Computed values

formula	space group	case	method	remark	result
Ti4GaC2Bi	P-6m2, no. 187	-0.75% axial strain in the [0001] direction	PBEsol	-	average DOS within approximately ±0.2 eV of the Fermi level 0.473 states/eV per atom
W2Si3C5	R3m, no. 160	-1% axial strain in the [0001] direction	PBEsol	-	average DOS within approximately ±0.2 eV of the Fermi level 0.281 states/eV per atom; strain energy 1.396 meV per atom; uniaxial normal stress (compression negative) -4.178 GPa
hcp tantalum metal	P63/mmc, no. 194	-	PBE	-	average DOS within approximately ±0.2 eV of the Fermi level 1.291 states/eV per atom; average Fermi velocity 4.805 10⁵ m/s
InVS2Se2	P-6m2, no. 187	-	PBE+D3(BJ)	-	average DOS within approximately ±0.2 eV of the Fermi level 0.645 states/eV per atom; spin polarisation of the electronic states near the Fermi level -36.89 %; maximum local spin moment 0.620 Bohr magnetons
alpha-hafnium metal	-	-	PBE	-	average DOS within approximately ±0.2 eV of the Fermi level 0.779 states/eV per atom; average Fermi velocity 4.007 10⁵ m/s
CrFeBi2	P-3m1, no. 164	-	optB88-vdW	-	average DOS within approximately ±0.2 eV of the Fermi level 1.286 states/eV per atom; average Fermi velocity 2.638 10⁵ m/s; spin polarisation of the electronic states near the Fermi level -43.17 %; maximum local spin moment 2.872 Bohr magnetons
Al2Cu	P-3m1, no. 164	-1% biaxial strain parallel to (0001)	r2SCAN	-	average DOS within approximately ±0.2 eV of the Fermi level 0.209 states/eV per atom; average Fermi velocity 11.11 10⁵ m/s; strain energy 2.054 meV per atom; mean in-plane stress σ_∥ (positive = tensile) -2.310 GPa
MgSnAs2	R3m, no. 160	+1.5% strain along [11-20], no Poisson relaxation	PBE	doubtful	average DOS within approximately ±0.2 eV of the Fermi level 0.085 states/eV per atom
CaZn4Cu	Cmmm, no. 65	+1.5% equibiaxial strain in (001), other strain components zero	PBEsol	-	average DOS within approximately ±0.2 eV of the Fermi level 0.437 states/eV per atom; mean in-plane stress σ_∥ (positive = tensile) 2.426 GPa
Hg (elemental mercury)	P6/mmm, no. 191	-	PBE	-	average DOS within approximately ±0.2 eV of the Fermi level 0.146 states/eV per atom; average Fermi velocity 9.336 10⁵ m/s
Gd2TiAlO6	P4/mmm	-	PBEsol	doubtful	average DOS within approximately ±0.2 eV of the Fermi level 0.716 states/eV per atom; spin polarisation of the electronic states near the Fermi level -95.68 %
IrCu2Al3	Fmm2, no. 42	pressurized to 6 GPa	PBEsol	-	average DOS within approximately ±0.2 eV of the Fermi level 0.312 states/eV per atom
MnNiP	P-62m, no. 189	-	PBEsol	-	average DOS within approximately ±0.2 eV of the Fermi level 0.635 states/eV per atom; spin polarisation of the electronic states near the Fermi level -60.99 %; maximum local spin moment 2.303 Bohr magnetons
MnP-type platinum monosilicide	-	-	r2SCAN	-	average DOS within approximately ±0.2 eV of the Fermi level 0.226 states/eV per atom
WC-type niobium mononitride	-	-	revPBE	-	average DOS within approximately ±0.2 eV of the Fermi level 0.110 states/eV per atom
Heusler AuCuZn2	Fm-3m	+1% uniaxial strain along [111]	PBE	-	average DOS within approximately ±0.2 eV of the Fermi level 0.246 states/eV per atom; average Fermi velocity 13.57 10⁵ m/s
AgAuB2C2	P-3m1, no. 164	-3% biaxial strain parallel to (0001)	r2SCAN+rVV10	-	average DOS within approximately ±0.2 eV of the Fermi level 0.226 states/eV per atom
LuN (lutetium mononitride)	Fm-3m, no. 225	-0.8% biaxial strain parallel to (001)	LDA	-	average DOS within approximately ±0.2 eV of the Fermi level 0.054 states/eV per atom; strain energy 2.832 meV per atom; mean in-plane stress σ_∥ (positive = tensile) -4.098 GPa
YGa2	P6/mmm, no. 191	-	rSCAN	-	average DOS within approximately ±0.2 eV of the Fermi level 0.361 states/eV per atom; average Fermi velocity 6.937 10⁵ m/s
TaMo	Cmmm, no. 65	-	PBEsol	-	average DOS within approximately ±0.2 eV of the Fermi level 0.671 states/eV per atom; average Fermi velocity 6.937 10⁵ m/s
CdSnSeTe	P-6m2, no. 187	-	r2SCAN+rVV10	-	average DOS within approximately ±0.2 eV of the Fermi level 0.176 states/eV per atom
SrCaPb2O6	P4/mmm, no. 123	at the lattice parameters of SrCaZr2O6	PBEsol	-	average DOS within approximately ±0.2 eV of the Fermi level 0.051 states/eV per atom
Ag3Zn3Sn2	Pm, no. 6	+0.5% biaxial strain parallel to (010)	r2SCAN	-	average DOS within approximately ±0.2 eV of the Fermi level 0.281 states/eV per atom
AgHgH3	Pm-3m, no. 221	-	r2SCAN	-	average DOS within approximately ±0.2 eV of the Fermi level 0.155 states/eV per atom
WPtPd	Imm2, no. 44	-3.6% equibiaxial strain in (001), other strain components zero	PBE	-	average DOS within approximately ±0.2 eV of the Fermi level 0.520 states/eV per atom; average Fermi velocity 5.424 10⁵ m/s
B2 NiAl	Pm-3m	+2% uniaxial strain along [111]	PBEsol	-	average DOS within approximately ±0.2 eV of the Fermi level 0.409 states/eV per atom; average Fermi velocity 7.407 10⁵ m/s; strain energy 4.133 meV per atom; uniaxial normal stress (compression negative) 5.610 GPa
La2RuSbO6	Fm-3m, no. 225	at the lattice parameters of La2RuMnO6	PBE	-	average DOS within approximately ±0.2 eV of the Fermi level 0.233 states/eV per atom
L12 TiRh3	-	-	RPBE	-	average DOS within approximately ±0.2 eV of the Fermi level 0.962 states/eV per atom; average Fermi velocity 3.856 10⁵ m/s
CoPtNi2Si4	Pm, no. 6	-1% biaxial strain parallel to (001)	r2SCAN	-	average DOS within approximately ±0.2 eV of the Fermi level 0.281 states/eV per atom; strain energy 2.848 meV per atom; mean in-plane stress σ_∥ (positive = tensile) -3.615 GPa
InS (indium(II) sulfide)	Fm-3m, no. 225	-	PBEsol	-	average DOS within approximately ±0.2 eV of the Fermi level 0.486 states/eV per atom
MoFe2B4	Immm, no. 71	-	r2SCAN	-	average DOS within approximately ±0.2 eV of the Fermi level 0.422 states/eV per atom; spin polarisation of the electronic states near the Fermi level -40.75 %; maximum local spin moment 1.263 Bohr magnetons
CuFeCl4	Cmmm, no. 65	-	AM05	doubtful: it relaxed to a cell whose proportions differ from the given one's by over 8%	average DOS within approximately ±0.2 eV of the Fermi level 0.736 states/eV per atom; spin polarisation of the electronic states near the Fermi level -17.65 %; maximum local spin moment 3.641 Bohr magnetons